Calculated properties

## Y2Co2CSi2 (space group C2/m), at 1.5 GPa
r2SCAN results
lowest zone-center optical phonon frequency (negative if imaginary): 154.4 cm-1

## HfTiN2 (space group I41/amd)
PBEsol results
lowest zone-center optical phonon frequency (negative if imaginary): 137.8 cm-1
300 K lattice-scattering resistivity in the basal plane: 19.53 micro-ohm cm
phonon-limited electrical resistivity ρ_c at 300 K: 23.25 micro-ohm cm
λ_e-ph: 0.854
electronic MFP λ_e (T = 300 K): 3.449 nm

## CoGaGe (space group F-43m)
SevenNet-l3i5 (machine-learned potential) results
lowest zone-center optical phonon frequency (negative if imaginary): 142.9 cm-1

## SrO3 (space group Aea2), at 5 GPa
PBEsol results
lowest zone-center optical phonon frequency (negative if imaginary): 60.97 cm-1
orientationally averaged electronic relative permittivity ε_r,∞: 3.213
static refractive index n(0) averaged over directions: 1.792